DFT results

| compound | symmetry | case | functional | mean distance to the nearest neighbour [Å] | shortest distance from Ru to its first shell of neighbours [Å] | longest distance from Ru to its first shell of neighbours [Å] |
|---|---|---|---|---|---|---|
| WRu8 | I4/mmm | [001]–[110] shear strain: +1.5% | r2SCAN meta-GGA | 2.662 | 2.651 | 2.734 |